DFT results

When YAsO4 in P21/c (carriers: electrons) is calculated with hybrid DFT (HSE06), the effective mass m* of electrons along the axis of smallest mass from the HSE06 hybrid functional is 0.45 m0, the HSE06 electron effective mass along the heaviest direction is 0.51 m0, the assured m*_DOS,e (HSE06) is 0.47 m0, the n-type Fermi surface complexity factor Nv*K* from HSE06 is 1, the assured HSE06 conduction-band complexity factor is 1 and the smallest HSE06 direct gap between the first and second conduction bands near the band edge is 0.93 eV. When O3-CoO2 is calculated with r2SCAN+U+rVV10, the formation energy per atom is -0.8 eV atom⁻¹.